compound; symmetry; method; heat of formation [eV/atom]
HfNb₂N₃; P4/mmm; PET-OMat-S (machine-learned potential); -1.23
WMo3N4; P-6m2; LDA; -0.78
ordered PdNiSi₀.₅Ge₁.₅; Pm; r2SCAN; -0.36
PbCdTe₂; Cm; PET-OMAD-S (machine-learned potential); -0.31